Simulation summary

[DFT (PBEsol)] cubic Ba₂CoTaO₆ [Fm3̄m]: density of states within about 0.4 eV of the Fermi level = 0.171 states/eV per atom
[r2SCAN meta-GGA] monoclinic GaAl₅As₃Sb₃ [Pm], Sn at the Al position (SnAl) (site 2 of 5), site fraction 1/20: lattice constant a = 7.280 Å, lattice constant b = 4.218 Å, lattice constant c = 10.28 Å, mean distance from the doped site to its 4 nearest neighbours = 2.732 Å, change in volume per atom = 1.380 %
[HSE06 hybrid DFT] monoclinic Au₃Ag₂In [P2/m], (001) surface, thickness t = 12.8 Å (remark: doubtful: it includes the strain energy of another functional's geometry): surface energy = 0.7 J/m2
[HISS+SOC] trigonal NbWAlC [P3̄m1], Hg at the Al position (HgAl), site fraction 1/8: density of states within about 0.4 eV of the Fermi level = 0.316 states/eV per atom
[PET-OMat-S (machine-learned potential)] Zn8SSe7 [R3m], neutral Zn vacancy (site 6 of 8), 48-atom cell, from the pure elements: defect formation energy = 2.9 eV
[r2SCAN meta-GGA] La2Cr2CSi2 [I4/mmm], (100) surface, 6.0 Å film (remark: doubtful): density of states within about 0.2 eV of the Fermi level = 0.529 states/eV per atom, spin polarisation near the Fermi level = 20.27 %, largest spin moment on one atom = 2.593 μB
[mBEEF] NbVNi6 [P-6m2]: volume = 11 Å³/atom
[r²SCAN+rVV10] orthorhombic HfCrSi [Pnma], (010) surface, thickness t = 3.4 Å: work function = 4.0 eV
[HSE06 hybrid DFT] hexagonal delafossite ScCuO₂, Fe at the Sc position (FeSc), site fraction 1/8: theoretical widest gap near the Fermi level = 2.399 eV, theoretical gap between filled and empty levels = 2.399 eV, net spin moment of the cell = 5 μB, largest spin moment on one atom = 4.195 μB; vs expt.: undoped ScCuO2 (phase not stated): band gap = 3.5 eV
[r²SCAN+rVV10] tetragonal ZrNbN [P4/nmm], (110) surface, thickness t = 9.3 Å: density of states within about 0.2 eV of the Fermi level = 0.555 states/eV per atom
[HSE06 hybrid DFT] tetragonal Hf₄NiSi [I422], neutral Si monovacancy (VSi), 24-atom supercell: density of states within about 0.4 eV of the Fermi level = 0.779 states/eV per atom
[r2SCAN meta-GGA] tetragonal TiAu₂ [I4/mmm], Ni at the Au position (NiAu), site fraction 1/18: density of states within about 0.4 eV of the Fermi level = 0.525 states/eV per atom, spin polarisation near the Fermi level = 39.36 %, net spin moment of the cell = 3.882 μB, largest spin moment on one atom = 0.453 μB